PdAl3 (Pnma) by DFT-PBEsol → volume 16.1 Å³/atom
WSO₂ (P4/mmm, tetragonal) by DFT (r2SCAN) → volume 17.0 Å³/atom
Sc₈AsP₃Sb₄ (I4/mmm, tetragonal) by DFT-PBEsol → volume 21.6 Å³/atom
Ir₄Mg₂CdSi (Fmm2, orthorhombic) by DFT-PBEsol → volume 14.4 Å³/atom